Simulation summary

[r2SCAN ΔSCF] amorphous Ga-Zn mixed oxide with a molar Ga-to-Zn ratio of 2:1, random atom, defect-free (remark: not checked against measurements; a learned potential made the glass): E_b(O 1s, highest of 64 sites) − E_b(O 1s, defect-free film mean) = 0.75 eV, 1σ width of the O 1s core-level shift (CLS) distribution for 64 sites = 0.45 eV, mean O 1s binding-energy shift of the 30 sites coordinated by 2 Ga and 1 Zn, referenced to the mean for O in the defect-free film = 0.01 eV, mean O 1s binding-energy shift of the 4 sites coordinated by 2 Ga and 2 Zn, referenced to the mean for O in the defect-free film = 0.08 eV, O 1s BE shift vs. the defect-free film's O mean (average of the 18 sites with 3 Ga as bonded neighbors) = 0.43 eV, mean O 1s binding-energy shift of the 7 sites coordinated by 1 Ga and 2 Zn, referenced to the mean for O in the defect-free film = -0.67 eV